Calculated properties

Crystal; Symmetry; System; Theory; Remark; Result
gaseous SeBr4; -; name: selenium tetrabromide; binary-encounter-Bethe (BEB) theory on G0W0 levels//ωB97X-D3(BJ); not checked against measurements; "electron-impact total ionization cross section (TICS) at 10 eV 0.0877 Å²; electron-impact total ionization cross section (TICS) at 12 eV 1.78 Å²; electron-impact total ionization cross section (TICS) at 15 eV 5.50 Å²; electron-impact total ionization cross section (TICS) at 20 eV 11.1 Å²; electron-impact total ionization cross section (TICS) at 30 eV 17.6 Å²; electron-impact total ionization cross section (TICS) at 50 eV 21.7 Å²"
glassy As₂Se₃; -; one NO molecule, at one cell's bottleneck, centred 2.4 Å from the nearest atom of the undisturbed glass, closest contact N to Se 2.61 Å; r2SCAN on r2SCAN+rVV10 geometries; "not checked against measurements; a learned potential made the glass; the search can miss sites where the gas takes an electron or reacts"; "energy barrier for permeation from the gas phase to the highest saddle point on the most favourable path through the glass 0.70 eV; energy barrier for diffusion along the easiest path through the glass (highest point minus lowest-energy site) 0.79 eV"
polar orthorhombic (Pca21) ZrO2 with Lu on 6.25% of the cation sites and compensating vacancies on 1.56% of the O sites; -; clamped to the polar phase's (001) plane at 0% biaxial strain, in its own lowest orientation, one quasi-random Zr30Lu2O63 cell; r2SCAN; not checked against measurements; total energy relative to the ferroelectric orthorhombic (Pca2_1) film 0.0 meV per formula unit
Zn2SnO4 (P4122) with Ti on 12.5% of the Zn sites (3.1×10²¹ cm⁻³); -; periodic array of neutral dopants, site beside 6 O, at the undoped r2SCAN lattice, no spin-orbit coupling; LAK on r2SCAN geometries; "not checked against measurements; dopant states pin the Fermi level, so the carrier count is an estimate"; "total magnetization per dopant atom 1.11 μ_B; local spin moment m_Ti 0.94 μ_B; magnetization on the sites adjacent to Ti -0.02 μ_B"
magnesium zinc selenide MgZn₃Se₄; No. 215; boron substitutional on selenium, an ordered alloy; r2SCAN; this charge state isn't settled; "net atomic charge of B from Bader analysis, defect charge state +5 0.88 e; net atomic charge of B from Bader analysis, defect charge state +3 0.43 e; net atomic charge of B from Bader analysis, defect charge state -1 -0.76 e; net atomic charge of B from Bader analysis, defect charge state -2 -0.99 e"
4H-SiC; P63mc; As on Si's site next to vanadium (V, which isn't a vacancy) on Si's site, 4H polytype, charge +1, spin 1/2, on the hexagonal site of Si and the quasi-cubic site of Si, about Cs symmetry, nucleus: As with 4 C at 1.91 to 1.93 Å, part of the defect, 3.17 Å from the atom with the most spin; HSE06; -; "⁷⁵As NQCC -11.2 MHz; quadrupolar asymmetry parameter ηQ 0.39; integrated spin magnetization in the atom's Voronoi volume 0.014 electrons; atomic s spin population ρs (PAW sphere) 0.005 electrons; integrated p spin density inside the atomic PAW sphere 0.009 electrons"
dissociation of adsorbed HCOOH into adsorbed COOH and H on CO-precovered Ir(211) (9.1 CO per nm²); -; 1.09 nm² cell; harmonic transition-state theory on RPBE//rev-vdW-DF2; -; log10(k_rev/s⁻¹) at 300 °C, per site at unit coverages 3.4
breaking of the germanium-germanium bond in Ge(GeH₃)(OH)₂-GeH₃ (a molecular model of germanium) by the HF₂⁻ ion in water; -; 4 further explicit waters, etchant at 1 mol/L, associative path; r2SCAN-D4/SMD//B3LYP-D4; "this method missed its lab check; ωB97M-V's barriers for Ge and SiGe are far above those from measured etch rates"; "Δ‡G at 25 °C (greatest increase from the reactants or any preceding local minimum) 102.6 kJ mol⁻¹; log₁₀(k_TST/s⁻¹) per bond (25 °C, [etchant] = 1 M) -5.2"